| compound | symmetry | case | theory | remark | lowest stable charge [e] |
|---|---|---|---|---|---|
| HfO2 | Pca21, No. 29 | Cu interstitial | DFT-HSE06 | a lower state may be missing; the carriers may be the host's own; a further charge may be stable; this method missed its lab check | -1 |
| rutile MgF2 | P42/mnm | interstitial Cu | r²SCAN with HSE06 band edges | a lower state may be missing | -1 |
| cubic O3Sc2 | Ia-3, No. 206 | Cr interstitial | DFT-HSE06 | a lower state may be missing; a further charge may be stable; this method missed its lab check | 0.00 |
| alpha-As2Te3 | C2/m | interstitial Si | DFT-HSE06 | a lower state may be missing; the guest may have taken a host atom's site; a further charge may be stable; this method missed its lab check | 0.00 |
| 2H-WSe2 | P63/mmc | Rh on W's site | r²SCAN+rVV10 with HSE06 band edges | a charge may not be stable | -2 |
| MgO | - | Mg-site Ti | DD-RSH-CAM | a charge may not be stable; this method missed its lab check | -1 |
| 2H-MoS2 | - | Mo-site Sr | r²SCAN+rVV10 with HSE06 band edges | a further charge may be stable; a lower state may be missing | -2 |
| 3C-CSi | F-43m, No. 216 | C-site Y | DFT-HSE06 | not checked against measurements | 0.00 |
| Al7BN8 | Cm | Zn on B's site, an ordered alloy | DD-RSH-CAM | a charge may not be stable; a lower state may be missing; the carriers may be the host's own; a further charge may be stable; this method missed its lab check | -3 |
| hexagonal La2O3 | - | La-site Er | r²SCAN with HSE06 band edges | - | -1 |
| macedonite (O3PbTi) | - | Pb-site Ni | DFT-HSE06 | a charge may not be stable; this method missed its lab check | -2 |
| wurtzite InN | P63mc | interstitial Mo | r²SCAN with HSE06 band edges | a lower state may be missing; a further charge may be stable; this method missed its lab check | 4 |
| m-O2Zr | - | Zr-site Co | DD-RSH-CAM | a further charge may be stable; this method missed its lab check | -2 |
| bixbyite In2O3 | Ia-3 | interstitial Fe | r²SCAN with HSE06 band edges | a lower state may be missing; a further charge may be stable | 1 |
| h-BN | - | Ni interstitial | r²SCAN+rVV10 with HSE06 band edges | a lower state may be missing; a charge may not be stable | -2 |
| AlAs | - | As-site H | DFT-HSE06 | a charge may not be stable | -2 |